DFT results

MgW6O12 [R3] | PBEsol | volume: 12.8 Å³ per atom
AgAuAs2Te2 [Cc] | r2SCAN+rVV10 | volume: 25.6 Å³ per atom
CsSr2LaNi8P8 [P4mm] | r2SCAN, from the Fermi surface | mean plasma frequency: 4.05 eV
Na5Mn2AlF12 [P21/c] | r2SCAN+U | formation energy: -3.17 eV per atom
Sb3O3(BO3) [P-1] | HSE06 | electronic permittivity: 2.94 | lowest optical vibration at Γ: 13 cm⁻¹ | highest vibration at Γ, with the longitudinal shift: 1387 cm⁻¹
AgAuGa2Te4 [I-4] | r2SCAN | electronic permittivity by r2SCAN: 12.65
PdP [P6_3/mmc], (10-11) face | r2SCAN | work function: 5.20 eV
NaGaGeSi2As2 [R3m], temperature: 300 | r2SCAN+rVV10 | lattice thermal conductivity along c at 300 K by the Boltzmann equation in r2SCAN: 1.81 W/(m K)
NaLiYScSeS3 [R-3m] | Meep, on r2SCAN with the gap of HSE06 | wire grid's extinction ratio at 193 nm: 51.2 dB | wire grid's transmittance at 193 nm: 27 %
NaCuAl2Te4 [P21/m] | r2SCAN+rVV10 | formation energy: -0.54 eV per atom
LuGaO3 [P21/c] | r2SCANh | static dielectric constant: 10.2
RbOs2O6 beta-pyrochlore | PBEsol | shear modulus: 86 GPa | Young's modulus: 215 GPa